Computed values

When Pd₅AuIn₂ [I4/mmm, #139] is calculated with r²SCAN (remark: doubtful), the near-Fermi-level density of states (DOS, window half-width ≈ 0.4 eV) is 0.462 states/eV per atom.

We ran r²SCAN+rVV10 on a 2D slab of FeNiSe₄ [C2/m, #12] (layer number N = 1) and found that its work function φ is 5.29 eV.

When KTlCl₂ [Fm-3m, #225] is calculated with GGA-PBEsol, the εs is 22.1.

We ran GGA-PBEsol on the point defect Sb_Se in NaSe [P6₃/mmc, #194] (1/16 substitution) and found that its total spin moment ms of the cell is 0.988 μ_B and its maximum atom-resolved spin moment is 0.238 μ_B.

We ran HISS on the (010) surface of PbSnS3 [Pnma] (3.9 Å film) and found that its CBM depth below vacuum is 3.50 eV.

We ran GGA-PBEsol on V substituting for Ag in chalcopyrite AgGaS2 [I-42d] (1 in 8) (remark: doubtful: the moment doesn't fit the electron count, so bands are partly filled on this k-mesh) and found that its total spin moment ms of the cell is 3.778 μ_B and its maximum atom-resolved spin moment is 2.490 μ_B.

We ran HSE on O substituting for F (site 2 of 2) in LiVF6 [C2/m] (2.78% O) (remark: doubtful) and found that its calculated widest gap in the density of states around EF is 3.237 eV.

When the W₅Mo₃ (110) surface [P4/mmm, #123] (11.1 Å thick film) is calculated with r²SCAN+SOC, the calculated E_gap is 0.00 eV.